DFT results

transition-state theory on r²SCAN+rVV10 gives one adsorbed tin atom at a step with a triangular microfacet (B type) on the (111) surface of gold (remark: this method missed its lab check on barriers; the prefactor is assumed, and may be tenfold off; only a scale, as the barrier is under 3 kT) a k_ex,down per path (T = 100 °C) of 1.4e+11 s⁻¹, a k_ex,down per path (T = 250 °C) of 3e+11 s⁻¹ and a k_ex,down per path (T = 400 °C) of 4.4e+11 s⁻¹. transition-state theory on PBEsol with r²SCAN+rVV10's prefactor predicts that a single titanium adatom at an A-type step, with its square microfacet, on Ag(111) (remark: the same calculation in r2SCAN+rVV10 missed its lab check on barriers; the adatom is metastable, as it's lower once it enters or rearranges the surface; the prefactor is assumed, and may be tenfold off) has a k_ex,down per path (T = 25 °C) of 1.2e+09 s⁻¹, a k_ex,down per path (T = 100 °C) of 5.3e+09 s⁻¹, a k_ex,down per path (T = 250 °C) of 2.8e+10 s⁻¹ and a k_ex,down per path (T = 400 °C) of 7.1e+10 s⁻¹. transition-state theory on RPBE with PBEsol's prefactor predicts that a single tantalum adatom at an A-type step, with its square microfacet, on Pd(111) (remark: the same calculation in r2SCAN+rVV10 missed its lab check on barriers; the adatom is metastable, as it's lower once it enters or rearranges the surface; the slab's magnetism may be an artefact; the prefactor is assumed, and may be tenfold off) has a k_ex,down per path (T = 25 °C) of 1.3e+07 s⁻¹, a k_ex,down per path (T = 100 °C) of 1.6e+08 s⁻¹, a k_ex,down per path (T = 250 °C) of 2.7e+09 s⁻¹ and a k_ex,down per path (T = 400 °C) of 1.3e+10 s⁻¹. transition-state theory on RPBE with PBEsol's prefactor gives one adsorbed copper atom at a step with a triangular microfacet (B type) on the (0001) surface of titanium (remark: the same calculation in r2SCAN+rVV10 missed its lab check on barriers; the prefactor is assumed, and may be tenfold off) a k_ex,down per path (T = 25 °C) of 490000 s⁻¹, a k_ex,down per path (T = 100 °C) of 1e+07 s⁻¹, a k_ex,down per path (T = 250 °C) of 3.2e+08 s⁻¹ and a k_ex,down per path (T = 400 °C) of 2.2e+09 s⁻¹. transition-state theory on RPBE with PBEsol's prefactor predicts that a single silver adatom at an A-type step, with its square microfacet, on Zr(0001) (remark: the same calculation in r2SCAN+rVV10 missed its lab check on barriers; the slab's magnetism may be an artefact; the prefactor is assumed, and may be tenfold off) has a k_ex,down per path (T = 25 °C) of 21 s⁻¹, a k_ex,down per path (T = 100 °C) of 3200 s⁻¹, a k_ex,down per path (T = 250 °C) of 950000 s⁻¹ and a k_ex,down per path (T = 400 °C) of 2.2e+07 s⁻¹. transition-state theory on r²SCAN+rVV10 with PBEsol's prefactor predicts that one adsorbed zirconium atom at a step with a triangular microfacet (B type) on the (0001) surface of hafnium (remark: this method missed its lab check on barriers; the slab's magnetism may be an artefact; the prefactor is assumed, and may be tenfold off) has a k_ex,down per path (T = 25 °C) of 240000 s⁻¹, a k_ex,down per path (T = 100 °C) of 5.6e+06 s⁻¹, a k_ex,down per path (T = 250 °C) of 2e+08 s⁻¹ and a k_ex,down per path (T = 400 °C) of 1.5e+09 s⁻¹. transition-state theory on r²SCAN+rVV10 with PBEsol's prefactor gives a single palladium adatom at an A-type step, with its square microfacet, on Pt(111) (remark: this method missed its lab check on barriers; the slab's magnetism may be an artefact; the prefactor is assumed, and may be tenfold off) a k_ex,down per path (T = 25 °C) of 63 s⁻¹, a k_ex,down per path (T = 100 °C) of 8200 s⁻¹, a k_ex,down per path (T = 250 °C) of 2.1e+06 s⁻¹ and a k_ex,down per path (T = 400 °C) of 4.6e+07 s⁻¹. transition-state theory on PBEsol with r²SCAN+rVV10's prefactor gives a single Zr adatom at a densely packed step edge of Ir(100) (remark: the same calculation in r2SCAN+rVV10 missed its lab check on barriers; the prefactor is assumed, and may be tenfold off) a k_ex,down per path (T = 25 °C) of 1.8e-15 s⁻¹, a k_ex,down per path (T = 100 °C) of 5.2e-10 s⁻¹, a k_ex,down per path (T = 250 °C) of 0.00086 s⁻¹ and a k_ex,down per path (T = 400 °C) of 2.4 s⁻¹.